| crystal | space group | method | remark | energy of mixing ΔE_mix (reference states: La2Pd6Al and La2Cu6Al, both in space group P-3m1) [meV/atom] |
|---|---|---|---|---|
| AlPd3Cu3La2 | P1 | PET-OMat-S (machine-learned potential) | doubtful: the cell and its end members may not have kept one structure | 6.226 |